Computed values

a single Nb atom adsorbed on Cu(111) was studied in r²SCAN+rVV10, where its nearest Cu neighbor distance at the minimum-energy binding site equals 2.49 angstrom, its vertical adatom height in the most favourable adsorption site, referenced to the clean surface's outermost atom equals 1.97 angstrom, its Bader charge in the most favourable adsorption site equals 0.65 e and its abs(μ_spin) on the adatom (Hirshfeld, lowest site) equals 2.87 Bohr magnetons.
the Ru/o-ZrO₂/Ru stack in short circuit ((111)-oriented Pca2_1 film, (0001)-oriented metal) (6 cation planes thick, hcp Ru strained to fit the film, abrupt single-domain model, polarization counted from cubic fluorite, with 1/2 O removed for each outermost cation at its top interface, polarized toward the top interface) was studied in HSE06 band edges on the r²SCAN+rVV10 line-up (remark: this method missed its lab check), where its electron barrier height for polarization directed away from the interface equals 1.97 eV, its conduction-band offset from the electrode Fermi level (P toward the interface) equals 1.83 eV, its EF − EV at the interface that the polarisation points away from equals 3.56 eV and its p-type Schottky barrier with polarisation pointing towards the interface equals 3.69 eV.
Within r²SCAN+rVV10 + harmonic transition-state theory on rescaled r²SCAN geometries and vibrations, C interstitial migration in tantalum nitride (P6̄2m) (stable site: C in place of N, N pushed out, slowest path inside the (001) plane) (remark: not checked against measurements; the lowest interstitial has a host atom off its site, which may take a high barrier to reach; in the undisturbed crystal it would dissolve less, bind to vacancies much more strongly and perhaps move faster; one saddle of the network is mostly a move of host atoms, with an assumed prefactor; a lower path may have been missed; most of the impurity would be trapped at vacancies, so a measured diffusivity would be lower; reaching this path from the most stable site may cost more) is found to have a log10 of the diffusion coefficient in m²/s at 100 °C of -74.4, a log10 of the diffusion coefficient in m²/s at 400 °C of -44.0, a log10 of the diffusion coefficient in m²/s at 800 °C of -30.0, an Arrhenius activation energy Ea of diffusion at 400 °C of 5.04 eV and a log₁₀ of the diffusivity prefactor in m²/s at 400 °C of -6.3.
tin on the gallium site near the interface of a-HfO₂ on a-InGa₃Zn₂O₈ (2.6 Å from interface 1 in a-InGa₃Zn₂O₈, coordinated by 4 O) was studied in r2SCAN (remark: one site in one model; shallow levels aren't counted), where its lowest-formation-energy charge state across the whole amorphous InGa₃Zn₂O₈ band gap equals 1 e.
Within r²SCAN+rVV10, an unsupported 6-cation-layer (001) slab cleaved from ferroelectric o-HfO₂ (Pca21) (polar c axis, 1 × 2 in-plane cell, 2 OH⁻/H⁺ pairs (OH⁻ added to the positive face, H⁺ to the negative face), 1 substitutional Y_Hf and 1 interstitial H per 52 Å² cell, dopants at the positive face in its outermost cation layer) (remark: not checked against measurements) is found to have a mean doping-induced bond-vector change in cation layer 1 from the positive polar face of 0.23 angstrom, a mean doping-induced bond-vector change in cation layer 2 from the positive polar face of 0.11 angstrom, a mean doping-induced bond-vector change in cation layer 3 from the positive polar face of 0.04 angstrom, a mean doping-induced bond-vector change in cation layer 4 from the positive polar face of 0.01 angstrom, a mean doping-induced bond-vector change in cation layer 5 from the positive polar face of 0.01 angstrom and a mean doping-induced bond-vector change in cation layer 6 from the positive polar face of 0.00 angstrom.
An ordered monolayer of the amine C10H6F17N (R-NH2 → RNH2*, R = 1H,1H,2H,2H-perfluorodecyl) on bare WC(0001), ending in W (3.42 molecules per nm², 1 per cell) was studied in optB88-vdW on rev-vdW-DF2 geometries (remark: not checked against measurements; noisy by about 0.05 eV), where its φ (uncoated substrate) equals 5.09 eV.
Within PBEsol on HSE06 geometries, the (N_As + Ga_As) complex in zinc-blende gallium arsenide (charge +1, spin 1/2, about C1 symmetry, nucleus: Ga with 3 Ga at 2.46 to 2.56 Å, part of the defect and with the most spin) (remark: the isotropic part lacks core polarization) is found to have a ⁶⁹Ga isotropic hyperfine coupling of -25.2 MHz and a b(⁶⁹Ga) (axial hf term, A∥ = a + 2b) of 63.4 MHz.
An Al atom (bonded to 4 O at 1.76 to 1.82 Å; 2.7 Å from the defect's centre; 3.1 Å into the amorphous Al2O3 from the interface) at an O vacancy (charge +2; 4.2 Å into the amorphous Al2O3 from the interface) in a stack of amorphous ZrO₂/amorphous Al₂O₃ heterostructure was studied in PBEsol ΔSCF on HSE06 geometries (remark: atoms' shifts narrowly missed their lab check; one small model of the interface; includes a wider rearrangement of the stack; the frozen core made Al's shifts 12% off in test molecules), where its Al 2p binding energy shift relative to the average inside the defect-free amorphous Al₂O₃ equals 0.23 eV, its initial-state component of the Al 2p binding-energy shift, referenced to the average peak position inside the pristine a-Al₂O₃ equals 0.31 eV and its final-state contribution to the Al 2p core-level shift relative to the mean line inside defect-free amorphous Al₂O₃ equals -0.08 eV.
Within HSE06 ΔSCF on r²SCAN geometries, Be on Si's site next to F on C's site in 4H-SiC (P63mc) (4H polytype, charge +1, on the C site with 4 Si at 1.89 Å and the Si site with 4 C at 1.89 to 1.90 Å, atom: C with 1 Be at 1.80 Å and 3 Si at 1.84 to 1.85 Å, 1.8 Å from the defect) (remark: such values missed their lab check) is found to have a C 1s BE shift referenced to the same crystallographic site in the pristine host of -0.48 eV and a C 1s BE shift referenced to the mean over C sites in the pristine host of -0.51 eV.
A Zn atom (bonded to 3 O; to 4 O without the defect; 3.34 Å from the defect) at an O vacancy holding one H (charge +1; as H on metal; the missing O was bonded to 1 Ga and 3 Zn; nearest metals Zn at 1.7 Å, Zn at 2.3 Å, Zn at 2.5 Å, Zn at 2.6 Å and Ga at 3.3 Å) in amorphous Ga-Zn oxide (Ga:Zn = 1:2) was studied in HSE06 on r²SCAN geometries (remark: such values missed their lab check; a learned potential made the glass; includes a lasting rearrangement of the glass), where its electric quadrupole interaction constant C_Q(⁶⁷Zn) equals 57.2 MHz.
2H-phase MoS₂ (P63/mmc) with 4.17% Tc-for-Mo substitution (dopant concentration 7.7×10²⁰ cm⁻³) (bulk layered crystal, periodic array of neutral dopants, at the undoped r2SCAN+rVV10 lattice, site symmetry mm2) was studied in r²SCAN+rVV10 (remark: not checked against measurements; another form is close in energy, and other methods may prefer it), where its mean NN distance dNN of Tc equals 2.386 angstrom, its shortest bond length around Tc equals 2.356 angstrom, its max. Tc NN distance equals 2.401 angstrom, its Tc offset from the regular lattice position equals 0.12 angstrom, its total magnetic moment per dopant equals 0.99 Bohr magnetons and its average first-nearest-neighbor (1NN) distance at the host site prior to substitution equals 2.405 angstrom.
the V/o-Hf₀.₅Zr₀.₅O₂/V stack in short circuit ((001)-oriented Pca2_1 film, (111)-oriented metal) (8 cation planes thick, ordered alloy, bcc V strained to fit the film, abrupt single-domain model, polarization counted from cubic fluorite, planes counted from the interface that the polarization points away from) was studied in r²SCAN+rVV10 (remark: not checked against measurements; an electrode reconstructed), where its mean QTAIM charge of the cations in cation plane 1 equals 2.36 e, its mean QTAIM charge of the cations in cation plane 2 equals 2.66 e, its mean QTAIM charge of the cations in cation plane 3 equals 2.67 e, its mean QTAIM charge of the cations in cation plane 4 equals 2.67 e, its mean QTAIM charge of the cations in cation plane 5 equals 2.67 e and its mean QTAIM charge of the cations in cation plane 6 equals 2.67 e.